Computed values

SiO2(101) surface (α-cristobalite) bearing 4.9 OH/nm² as single silanols, reaction O-Hf(NEtMe)3* + H2O2 → O-Hf(NEtMe)2(OOH)* + HNEtMe (co-reactant's ligand exchange; following O-H* + Hf(NEtMe)4 → O-Hf(NEtMe)3* + HNEtMe; the grafted Hf is bonded to one O and one OH of the surface), 1.63 nm² cell by ωB97M-V//r2SCAN+rVV10 (remark: not checked against measurements) => energy of adsorption before reaction, with negative values for bound states -0.72 eV, reaction energy from separated reactants to separated products -0.50 eV, energy change from the separated reactants to the separated products, at the energetically preferred site found -0.96 eV, reaction energy to the adsorbed product state, referenced to the separated reactants, before desorption -1.30 eV, desorption energy of the gaseous product 0.80 eV
mono-H-terminated Si(111), one H per top-layer Si, etch step (*Si)3SiH + HCl(g) → (*Si)2SiHCl + *SiH (HCl breaking the Si-Si back bond), 1.15 nm² cell by ωB97M-V//r2SCAN+rVV10 (remark: not checked against measurements) => energy of adsorption before the reaction step (negative if bound) -0.12 eV, product energy with respect to the separated reactants -0.08 eV